Task: estimate the transition-state theory on RPBE//r2SCAN+rVV10 result for the reaction SiCl2* → SiCl* + Cl* (decomposition of an adsorbed fragment; the group's Cl moves to a surface Si atom that is two bonds from its site) bridging the two atoms of one dimer (Si and Si) on otherwise bare Si₀.₅Ge₀.₅(001)-2×1 surface, biaxially strained by −2.0% to match the in-plane lattice of Si (2.36 nm² cell) (remark: r2SCAN+rVV10 missed its lab check on barriers; may be too high, as neighbouring dimers tilt alike at a saddle; one random arrangement of the alloy).
Answer: log₁₀ of the first-order rate constant for barrier crossing at 400 °C, in s⁻¹ 9.4, log₁₀ of the first-order rate constant for barrier crossing at 600 °C, in s⁻¹ 10.2, log₁₀ of the first-order rate constant for barrier crossing at 800 °C, in s⁻¹ 10.7 and log₁₀ of the first-order rate constant for barrier crossing at 1000 °C, in s⁻¹ 11.0

Q: What does transition-state theory on rev-vdW-DF2//r2SCAN+rVV10 give for the etch step *AsH2 + *AsH → *As + AsH3(g) (AsH3 forming from AsH2 and a neighbouring AsH; once the site has reacted with 3 HBr) on bare GaAs(110) (1.35 nm² cell) (remark: not checked against measurements; the initial surface may have a lower form; the products lie above the transition state)?
A: The base-10 logarithm of the rate constant k (s⁻¹) for crossing the activation barrier at 25 °C is 4.7, the base-10 logarithm of the rate constant k (s⁻¹) for crossing the activation barrier at 250 °C is 8.0 and the base-10 logarithm of the rate constant k (s⁻¹) for crossing the activation barrier at 600 °C is 9.8.

Task: estimate the transition-state theory on r2SCAN+rVV10 result for the reaction Ge-H* + BCl3 → Ge-Cl* + BHCl2 (ligand's swap with surface hydrogen) on H-saturated Ge(100)-(2×1) dimer surface, one H per dimer atom (1.28 nm² cell) (remark: not checked against measurements).
Answer: log10 of the rate constant in s⁻¹ from the adsorbed state at 300 °C 8.3 and log10 of the rate constant in s⁻¹ from the adsorbed state at 400 °C 8.9

Task: estimate the transition-state theory on HSE06-D3(BJ)//r2SCAN+rVV10 result for the reaction O-TaCl4* + AlHMe2 → O-TaHCl3* + AlMe2Cl (ligand swap with a co-reactant; following O-H* + TaCl5 → O-TaCl4* + HCl; the grafted Ta is bonded to one O and one OH of the surface) on hydroxylated α-cristobalite SiO₂(101) with 4.9 single silanols per nm² (1.63 nm² cell) (remark: not checked against measurements; the products lie above the transition state; the saddle may be that of another motion; this method's largest rise lies between other states).
Answer: log10 of the rate constant in s⁻¹ from the adsorbed state at 100 °C 6.3, log10 of the rate constant in s⁻¹ from the adsorbed state at 200 °C 7.7, log10 of the rate constant in s⁻¹ from the adsorbed state at 300 °C 8.6 and log10 of the rate constant in s⁻¹ from the adsorbed state at 400 °C 9.2

Q: What does transition-state theory on RPBE//r2SCAN+rVV10 give for the ligand transfer F* + AlCl(CH3)2 → Cl* + AlF(CH3)2, which hands Cl to the added Al atom (originally bonded to 5 F) on α-AlF3(01-12) with one added AlF3 unit (1.92 nm² cell) (remark: r2SCAN+rVV10 missed its lab check on barriers; a higher saddle may lie on the way; a more strongly bound state lies off this path; the barrier may be largely the molecule's release from another site; the products lie above the transition state)?
A: The log10 of the rate constant (s⁻¹) from the adsorbed state at 150 °C is 1.8, the log10 of the rate constant (s⁻¹) from the adsorbed state at 250 °C is 4.2 and the log10 of the rate constant (s⁻¹) from the adsorbed state at 350 °C is 5.8.

Q: What does transition-state theory on HSE06-D3(BJ)//r2SCAN+rVV10 give for the reaction N-H* + AlCl3 → N-AlCl2* + HCl (first ligand exchange) on NH₂- and H-passivated Si(100)-2×1 with one of each per dimer, lined up on opposite sides of the dimer row (1.18 nm² cell) (remark: r2SCAN+rVV10 missed its lab check on barriers; the products lie above the transition state; the saddle may be that of another motion)?
A: The log10 of the rate constant (s⁻¹) for reaction from the adsorbed state at 100 °C is 2.3, the log10 of the rate constant (s⁻¹) for reaction from the adsorbed state at 200 °C is 4.7, the log10 of the rate constant (s⁻¹) for reaction from the adsorbed state at 300 °C is 6.3 and the log10 of the rate constant (s⁻¹) for reaction from the adsorbed state at 400 °C is 7.4.

Q: What does transition-state theory on r2SCAN+rVV10 give for the reaction C2H5* + H* → C2H6(g) (recombinative desorption) at two bonded surface atoms (In-C2H5 and N-H) on otherwise clean InN(101̄0) surface (1.61 nm² cell) (remark: this method missed its lab check on barriers)?
A: The log₁₀ of the first-order rate constant for barrier crossing at 400 °C, in s⁻¹ is -3.7, the log₁₀ of the first-order rate constant for barrier crossing at 550 °C, in s⁻¹ is -0.6 and the log₁₀ of the first-order rate constant for barrier crossing at 700 °C, in s⁻¹ is 1.6.

Q: What does transition-state theory on rev-vdW-DF2//r2SCAN+rVV10 give for the reaction O-H* + WF6 → O-WF5* + HF (first ligand exchange) on hydroxylated h-La₂O₃(0001) with 10.0 OH/nm² (1.20 nm² cell) (remark: r2SCAN+rVV10 missed its lab check on barriers; a higher saddle may lie on the way; a more strongly bound state lies off this path; other bonds change too)?
A: The log10 of the rate constant in s⁻¹ from the adsorbed state at 100 °C is -0.6, the log10 of the rate constant in s⁻¹ from the adsorbed state at 200 °C is 1.9, the log10 of the rate constant in s⁻¹ from the adsorbed state at 300 °C is 3.5 and the log10 of the rate constant in s⁻¹ from the adsorbed state at 400 °C is 4.5.

Task: estimate the transition-state theory on rev-vdW-DF2//r2SCAN+rVV10 result for the etch step (*C)2(*CH)CH + HF(g) + HF(g) → (*C)2(*CH)CF + HF(g) + H2(g) (HF replacing H, with a second HF as the proton's relay) on diamond(100)-(2×1), with one H on each dimer atom (1.01 nm² cell) (remark: r2SCAN+rVV10 missed its lab check on barriers; the saddle may be that of another motion).
Answer: log10 of the rate constant in s⁻¹ for reaction from the adsorbed state at 25 °C -33.4, log10 of the rate constant in s⁻¹ for reaction from the adsorbed state at 250 °C -13.5 and log10 of the rate constant in s⁻¹ for reaction from the adsorbed state at 600 °C -2.8

Task: estimate the transition-state theory on r2SCAN+rVV10 result for the reaction SiCl4 → SiCl3* + Cl* (dissociative adsorption) on unpassivated Rh(111) surface (0.99 nm² cell) (remark: this method missed its lab check on barriers; r2SCAN+rVV10's magnetism here may be an artefact).
Answer: log10 of the rate constant in s⁻¹ from the adsorbed state at 100 °C 8.5, log10 of the rate constant in s⁻¹ from the adsorbed state at 200 °C 9.3, log10 of the rate constant in s⁻¹ from the adsorbed state at 300 °C 9.8 and log10 of the rate constant in s⁻¹ from the adsorbed state at 400 °C 10.2

Task: estimate the transition-state theory on rev-vdW-DF2//r2SCAN+rVV10 result for the reaction O-H* + PCl3 → O-PCl2* + HCl (first ligand exchange) on (0001) surface of α-Al₂O₃, hydroxylated with 15.3 bridging OH per nm² (1.37 nm² cell) (remark: r2SCAN+rVV10 missed its lab check on barriers).
Answer: log10 of the rate constant (s⁻¹) for reaction from the adsorbed state at 300 °C 8.1 and log10 of the rate constant (s⁻¹) for reaction from the adsorbed state at 400 °C 8.8

Task: estimate the transition-state theory on r2SCAN+rVV10 result for the reaction H2O → OH* + H* (dissociative adsorption) on unpassivated Ni(111) surface (0.83 nm² cell) (remark: this method missed its lab check on barriers).
Answer: log10 of the rate constant in s⁻¹ from the adsorbed state at 300 °C 5.5 and log10 of the rate constant in s⁻¹ from the adsorbed state at 400 °C 6.5

Q: What does transition-state theory on r2SCAN+rVV10 give for the reaction O-H* + Ga(tBu)3 → O-Ga(tBu)2* + isobutane (first ligand exchange) on hydroxylated β-Ga₂O₃(010) with a terminal-OH coverage of 5.8 per nm² and a bridging-OH coverage of 5.8 per nm² (1.37 nm² cell) (remark: this method missed its lab check on barriers; a lower path may exist)?
A: The log10 of the rate constant in s⁻¹ from the adsorbed state at 100 °C is 1.3, the log10 of the rate constant in s⁻¹ from the adsorbed state at 200 °C is 3.8, the log10 of the rate constant in s⁻¹ from the adsorbed state at 300 °C is 5.4 and the log10 of the rate constant in s⁻¹ from the adsorbed state at 400 °C is 6.6.

Q: What does transition-state theory on rev-vdW-DF2//r2SCAN+rVV10 give for the reaction SiH3* → SiH2* + H* (further dissociation; following SiH3(NiPr2) → SiH3* + NiPr2*; the grafted Si is bonded to one O of the surface) on bare HfO₂(1̄11) in the monoclinic phase (1.31 nm² cell) (remark: not checked against measurements)?
A: The base-10 logarithm of the rate constant in s⁻¹ for crossing the activation barrier at 100 °C is 0.9, the base-10 logarithm of the rate constant in s⁻¹ for crossing the activation barrier at 200 °C is 3.2, the base-10 logarithm of the rate constant in s⁻¹ for crossing the activation barrier at 300 °C is 4.7 and the base-10 logarithm of the rate constant in s⁻¹ for crossing the activation barrier at 400 °C is 5.8.

Q: What does transition-state theory on RPBE//r2SCAN+rVV10 give for the reaction Br* + H* → HBr (ligand's removal by adsorbed hydrogen; following HBr → Br* + H*) on bare Co(0001) (0.84 nm² cell) (remark: not checked against measurements; a higher saddle may lie on the way; a lower path may exist)?
A: The log₁₀ of the first-order rate constant for barrier crossing at 100 °C, in s⁻¹ is -9.1, the log₁₀ of the first-order rate constant for barrier crossing at 200 °C, in s⁻¹ is -4.1, the log₁₀ of the first-order rate constant for barrier crossing at 300 °C, in s⁻¹ is -0.8 and the log₁₀ of the first-order rate constant for barrier crossing at 400 °C, in s⁻¹ is 1.5.

Task: estimate the transition-state theory on HSE06-D3(BJ)//r2SCAN+rVV10 result for the reaction O-H* + MoO2Cl2 → O-MoO2Cl* + HCl (first ligand exchange) on hydroxylated wurtzite ZnO(10-10), with 3.0 terminal OH, 3.0 bridging OH and 3.0 H2O per nm² (1.34 nm² cell) (remark: r2SCAN+rVV10 missed its lab check on barriers; other bonds change too; the products lie above the transition state).
Answer: log10 of the rate constant (s⁻¹) for reaction from the adsorbed state at 100 °C 6.3, log10 of the rate constant (s⁻¹) for reaction from the adsorbed state at 200 °C 7.8, log10 of the rate constant (s⁻¹) for reaction from the adsorbed state at 300 °C 8.8 and log10 of the rate constant (s⁻¹) for reaction from the adsorbed state at 400 °C 9.5

Task: estimate the transition-state theory on RPBE//r2SCAN+rVV10 result for the ligand transfer F* + AlCl(CH3)2 → Cl* + AlF(CH3)2, which hands Cl to a top Zr atom (originally bonded to 6 F) on a-ZrF₄ (1.39 nm² cell) (remark: r2SCAN+rVV10 missed its lab check on barriers; a higher saddle may lie on the way; a lower path may exist; one site of one small amorphous model; the products lie above the transition state).
Answer: log10 of the rate constant (s⁻¹) from the adsorbed state at 150 °C 11.2

Task: estimate the transition-state theory on rev-vdW-DF2//r2SCAN+rVV10 result for the reaction PH3(g) → PH2* + H* (dissociative adsorption; PH2 goes to the In atom and H to the As atom) at two bonded surface atoms (bare In and bare As) on clean GaAs(110) (1.35 nm² cell) (remark: r2SCAN+rVV10 missed its lab check on barriers; the adsorbed state is at another site).
Answer: log10 of the rate constant in s⁻¹ from the adsorbed state at 400 °C 2.2, log10 of the rate constant in s⁻¹ from the adsorbed state at 550 °C 4.1 and log10 of the rate constant in s⁻¹ from the adsorbed state at 700 °C 5.4

Task: estimate the transition-state theory on rev-vdW-DF2//r2SCAN+rVV10 result for the reaction NH3(g) → NH2* + H* (dissociative adsorption; NH2 goes to the Ga atom and H to the N atom) at two bonded surface atoms (bare Ga and bare N) on clean GaN(10-10), strained by +1.5% in its plane (1.35 nm² cell) (remark: r2SCAN+rVV10 missed its lab check on barriers).
Answer: log10 of the rate constant in s⁻¹ from the adsorbed state at 700 °C 9.7, log10 of the rate constant in s⁻¹ from the adsorbed state at 900 °C 10.3 and log10 of the rate constant in s⁻¹ from the adsorbed state at 1100 °C 10.8

Task: estimate the transition-state theory on rev-vdW-DF2//r2SCAN+rVV10 result for the reaction F* + SiF3* → SiF4 (ligand's removal by a reducing agent's fragment; following SiF4 → SiF3* + F*; the grafted Si is bonded to three Ta of the surface) on unpassivated Ta(110) surface (1.23 nm² cell) (remark: not checked against measurements; its electronic state is in doubt; the products lie above the transition state).
Answer: log₁₀ of the first-order rate constant for barrier crossing at 100 °C, in s⁻¹ 0.8, log₁₀ of the first-order rate constant for barrier crossing at 200 °C, in s⁻¹ 3.5, log₁₀ of the first-order rate constant for barrier crossing at 300 °C, in s⁻¹ 5.2 and log₁₀ of the first-order rate constant for barrier crossing at 400 °C, in s⁻¹ 6.4

Task: estimate the transition-state theory on RPBE//r2SCAN+rVV10 result for the reaction H* + H* → H2(g) (recombinative desorption) at two bonded surface atoms (Ga-H and N-H) on otherwise clean GaN(101̄0), one Mg in the nearest like top site (not bonded to the site) (1.32 nm² cell) (remark: r2SCAN+rVV10 missed its lab check on barriers).
Answer: log₁₀ of the first-order rate constant for barrier crossing at 700 °C, in s⁻¹ 2.3, log₁₀ of the first-order rate constant for barrier crossing at 900 °C, in s⁻¹ 4.2 and log₁₀ of the first-order rate constant for barrier crossing at 1100 °C, in s⁻¹ 5.6

Task: estimate the transition-state theory on HSE06-D3(BJ)//r2SCAN+rVV10 result for the ligand transfer F* + BCl3 → Cl* + BFCl2, which hands Cl to a top Cd atom (originally bonded to 7 F) on (111) surface of CdF₂ (1.50 nm² cell) (remark: r2SCAN+rVV10 missed its lab check on barriers; a barrierless path may exist; the saddle may be that of another motion).
Answer: log10 of the rate constant (s⁻¹) from the adsorbed state at 150 °C 11.5, log10 of the rate constant (s⁻¹) from the adsorbed state at 250 °C 11.7 and log10 of the rate constant (s⁻¹) from the adsorbed state at 350 °C 11.9

Task: estimate the transition-state theory on rev-vdW-DF2//r2SCAN+rVV10 result for the etch step (*N)SiF3 + HF(g) + H2O(g) → *NH + H2O(g) + SiF4(g) (HF breaking the last Si-N back bond, with H2O as the proton's relay; once the site has reacted with 2 HF; the site also has a dative bond to *NH2) on β-Si₃N₄(101̄0) slab capped with 4.5 NH₂/nm² and 4.5 NH/nm² (1.32 nm² cell) (remark: r2SCAN+rVV10 missed its lab check on barriers).
Answer: log10 of the rate constant in s⁻¹ for reaction from the adsorbed state at 25 °C -4.4, log10 of the rate constant in s⁻¹ for reaction from the adsorbed state at 250 °C 2.8 and log10 of the rate constant in s⁻¹ for reaction from the adsorbed state at 600 °C 6.5

Task: estimate the transition-state theory on HSE06-D3(BJ)//r2SCAN+rVV10 result for the reaction AsH2* + H* → AsH* + H2(g) (elimination from an adsorbed fragment; the group's H leaves with the other site's H) at two bonded surface atoms (Ga-AsH2 and P-H) on otherwise clean GaP(110) (1.25 nm² cell) (remark: not checked against measurements; a lower path may exist).
Answer: base-10 logarithm of the rate constant in s⁻¹ for crossing the activation barrier at 400 °C -1.9, base-10 logarithm of the rate constant in s⁻¹ for crossing the activation barrier at 550 °C 0.8 and base-10 logarithm of the rate constant in s⁻¹ for crossing the activation barrier at 700 °C 2.6

Task: estimate the transition-state theory on r2SCAN+rVV10 result for the reaction H2O → OH* + H* (dissociative adsorption) on unpassivated Cu(111) surface (0.88 nm² cell) (remark: this method missed its lab check on barriers).
Answer: log10 of the rate constant in s⁻¹ from the adsorbed state at 300 °C 3.7 and log10 of the rate constant in s⁻¹ from the adsorbed state at 400 °C 5.0

Task: estimate the transition-state theory on HSE06-D3(BJ)//r2SCAN+rVV10 result for the reaction NH3(g) + CH3* → NH2* + CH4(g) (exchange with a surface group; the molecule's H atom bonds to the surface group's C atom, and the rest of the molecule stays on the surface) at a surface Sc atom next to N on otherwise clean GaN(101̄0) surface (a neighbouring N bears H, 1.32 nm² cell) (remark: not checked against measurements).
Answer: log10 of the rate constant in s⁻¹ from the adsorbed state at 700 °C 10.3, log10 of the rate constant in s⁻¹ from the adsorbed state at 900 °C 10.7 and log10 of the rate constant in s⁻¹ from the adsorbed state at 1100 °C 11.0

Task: estimate the transition-state theory on HSE06-D3(BJ)//r2SCAN+rVV10 result for the reaction O-H* + GaCl3 → O-GaCl2* + HCl (first ligand exchange) on rutile SnO₂(110), hydroxylated with 4.7 terminal OH/nm² and 4.7 bridging OH/nm² (1.29 nm² cell) (remark: r2SCAN+rVV10 missed its lab check on barriers; a lower path may exist; other bonds change too; sensitive to the slab's thickness; the products lie above the transition state).
Answer: log10 of the rate constant in s⁻¹ from the adsorbed state at 100 °C -2.1, log10 of the rate constant in s⁻¹ from the adsorbed state at 200 °C 1.1, log10 of the rate constant in s⁻¹ from the adsorbed state at 300 °C 3.2 and log10 of the rate constant in s⁻¹ from the adsorbed state at 400 °C 4.7

Q: What does transition-state theory on r2SCAN+rVV10 give for the etch step *OH + *OH → *O + H2O(g) (H2O forming from OH and a neighbouring OH; once the site has reacted with 2 HBr) on bare IrO2(110) (1.20 nm² cell) (remark: not checked against measurements; the initial surface may have a lower form; the products lie above the transition state)?
A: The log10 of the barrier-crossing rate constant in s⁻¹ at 25 °C is -30.5, the log10 of the barrier-crossing rate constant in s⁻¹ at 250 °C is -11.3 and the log10 of the barrier-crossing rate constant in s⁻¹ at 600 °C is -1.1.

Q: What does transition-state theory on rev-vdW-DF2//r2SCAN+rVV10 give for the reaction TiCl4 → TiCl3* + Cl* (dissociative adsorption) on unpassivated Ag(111) surface (1.15 nm² cell) (remark: r2SCAN+rVV10 missed its lab check on barriers; a structure isn't fully relaxed)?
A: The log10 of the rate constant in s⁻¹ from the adsorbed state at 300 °C is 8.0 and the log10 of the rate constant in s⁻¹ from the adsorbed state at 400 °C is 8.6.